{"compound": "bare (0001) face of cobalt", "system": "reaction Hf(NMe2)4 → C8H23HfN4* + H* (by C-H scission; Hf(NMe2)4 = tetrakis(dimethylamido)hafnium) at a full inhibitor layer of 3-hexyne (bound by hexyne → C6H9* + ½ H2; 3.4 per nm²), 1.47 nm² supercell", "method": "r2SCAN+rVV10", "remark": "not checked against measurements; a product has no bond to the surface, and might desorb", "energy change of reaction from isolated reactants to adsorbed products [eV]": 0.34}